First-principles data

Boltzmann equation in r2SCAN+rVV10, with Cd's mass set to 24.3 gives MgCdSi2P4 (space group I-4) (temperature: 300, grain: 50, mass of: Cd, mass: 24.3) a mean lattice thermal conductivity in grains of 50 nm at 300 K by the Boltzmann equation in r2SCAN, with one element's mass changed of 8.02 W/(m K). Boltzmann equation in r2SCAN, with Ca's mass set to 15 predicts that Ca5P8 (space group C2/m) (temperature: 300, grain: 50, mass of: Ca, mass: 15.0) has a mean lattice thermal conductivity in grains of 50 nm at 300 K by the Boltzmann equation in r2SCAN, with one element's mass changed of 3.96 W/(m K). Boltzmann equation in r2SCAN, with Cu's mass set to 107.9 gives AgCuInGaTe4 (space group I-4) (temperature: 300, grain: 50, mass of: Cu, mass: 107.9) a mean lattice thermal conductivity in grains of 50 nm at 300 K by the Boltzmann equation in r2SCAN, with one element's mass changed of 1.15 W/(m K).